Calculated properties

Task: estimate the r2SCAN+rVV10 result for Zn3TeSe2 in P3m1, No. 156.
Answer: shear modulus G 28 GPa and elastic modulus 73 GPa

Q: What does r2SCAN+rVV10 give for WAl31Bi16P16 in C2?
A: The shear modulus G is 35 GPa and the elastic modulus is 89 GPa.

Task: estimate the r2SCAN+rVV10 result for SrPb2Bi in P4/mmm, No. 123.
Answer: shear modulus G 15 GPa and elastic modulus 41 GPa

Q: What does r2SCAN+rVV10 give for Ag2InAlTe4 in I-4?
A: The shear modulus G is 15 GPa and the elastic modulus is 41 GPa.

Task: estimate the DFT-r2SCAN result for TiPd2Al3 in P4/mmm.
Answer: shear modulus G 65 GPa and elastic modulus 170 GPa

Task: estimate the r2SCAN+D4 result for As2Te in P-3m1.
Answer: shear modulus G 25 GPa and elastic modulus 62 GPa

Q: What does DFT-r2SCAN give for LiBa4Mo2N7 in P2/c, No. 13?
A: The shear modulus G is 32 GPa and the elastic modulus is 83 GPa.

Q: What does DFT-r2SCAN give for Li2Mg2Ag5 in I4/mmm, No. 139?
A: The shear modulus G is 16 GPa and the elastic modulus is 43 GPa.

Q: What does DFT-PBEsol give for Y4CdS2 in Cmcm, No. 63?
A: The shear modulus G is 33 GPa and the elastic modulus is 87 GPa.

Q: What does DFT-r2SCAN give for CuInOS in C2/m, No. 12?
A: The shear modulus G is 21 GPa and the elastic modulus is 60 GPa.

Task: estimate the DFT-r2SCAN result for Co3Ga2Al2 in R-3m, No. 166.
Answer: shear modulus G 79 GPa and elastic modulus 198 GPa

Task: estimate the DFT-r2SCAN result for YRuSn2 in Cmcm, No. 63.
Answer: shear modulus G 49 GPa and elastic modulus 127 GPa

Task: estimate the DFT-r2SCAN result for HfTaMn in I4mm, No. 107.
Answer: shear modulus G 80 GPa and elastic modulus 209 GPa

Q: What does DFT-r2SCAN give for BiIn2Te3 in Immm, No. 71?
A: The shear modulus G is 18 GPa and the elastic modulus is 46 GPa.

Q: What does DFT-r2SCAN give for ZrTi2N4 in Cmcm, No. 63?
A: The shear modulus G is 167 GPa and the elastic modulus is 413 GPa.

Q: What does DFT-r2SCAN give for Ac2BiO2 in I4/mmm, No. 139?
A: The shear modulus G is 29 GPa and the elastic modulus is 75 GPa.

Q: What does DFT-r2SCAN give for Li3ScCl6 in C2, No. 5?
A: The shear modulus G is 14 GPa and the elastic modulus is 34 GPa.

Task: estimate the r2SCAN+U result for Ca24Co5TiO36 in P-3, No. 147.
Answer: shear modulus G 69 GPa and elastic modulus 175 GPa

Task: estimate the DFT-r2SCAN result for Zr3Si2 in P4/mbm, No. 127.
Answer: shear modulus G 94 GPa and elastic modulus 231 GPa

Task: estimate the DFT-r2SCAN result for perovskite YScO3.
Answer: shear modulus G 89 GPa and elastic modulus 230 GPa

Task: estimate the r2SCAN+rVV10 result for ordered Hg0.5Cd0.5S in P3m1, No. 156.
Answer: shear modulus G 14 GPa and elastic modulus 40 GPa

Task: estimate the DFT-r2SCAN result for Y3Co8Sn4 in P6_3mc, No. 186.
Answer: shear modulus G 48 GPa and elastic modulus 126 GPa

Q: What does DFT-r2SCAN give for Sr10Fe10O27 in Pmm2, No. 25?
A: The shear modulus G is 80 GPa and the elastic modulus is 203 GPa.

Task: estimate the DFT-PBEsol result for Sc3As2Se in Immm, No. 71.
Answer: shear modulus G 61 GPa and elastic modulus 149 GPa